Computed values

ZrSSe [#74], (110) slab, film thickness 5.3 Å; RPBE (remark: doubtful: it includes the strain energy of another functional's geometry); surface energy γ: 0.33 J m⁻²
HfTa2ZrSi4 [Pmm2], Nb substituting for Ta (site 1 of 2), under +2% of biaxial strain in the (001) plane ({10-10} on the underlying hexagonal axes), 25% Nb; PBEsol; electronic DOS in a window of about ±0.4 eV centered on the Fermi energy: 0.487 states/eV per atom
CoNiGe2Si2 [#160]; PET-OMat-S (machine-learned potential); lowest zone-center optical phonon frequency (negative if imaginary): 78.27 cm-1
InGa3Te2Se2 [#156], neutral In_Te defect (next to 3 Ga), 32-atom simulation cell; PBE+D3(BJ); average outward breathing displacement of the defect's nearest neighbours: -0.196 Å; greatest distance moved by any host atom: 0.198 Å